{"formula": "an isolated pair of neutral Ta and Hg atoms", "case": "lowest electronic state found, relative to the separate atoms", "xc": "scalar-relativistic PBE0", "remark": "not checked against measurements; lacks spin-orbit coupling, which matters here", "interaction energy at a separation of 1.2 Å [eV]": 129.3, "interaction energy at a separation of 1.3 Å [eV]": 84.27, "interaction energy at a separation of 1.4 Å [eV]": 55.61, "interaction energy at a separation of 1.5 Å [eV]": 37.03, "interaction energy at a separation of 1.6 Å [eV]": 24.76, "interaction energy at a separation of 1.8 Å [eV]": 11.02}